compound	space group	case	measured	theory	result
WMoSSe3	P3m1	neutral Mo vacancy, under -2% of biaxial strain in the (0001) plane, 24-atom cell	-	PBE+D3(BJ)	mean outward shift of the defect site's first shell of neighbours -0.097 Å; largest shift of a host atom 0.105 Å
alpha-Al	-	(111) surface, t_film = 14.0 Å	work function 4.3 eV (single crystal, (111) face)	PBE	work function 4.0 eV